Computed values

Formula; Symmetry; Method; Formation energy [eV per atom]
LiAlF4; Cccm; DFT-HSE06; -3.53